Simulation summary

1. orthorhombic SrAg$_4$Si$_2$ [Cmmm]: DFT (r2SCAN) bulk modulus 82 GPa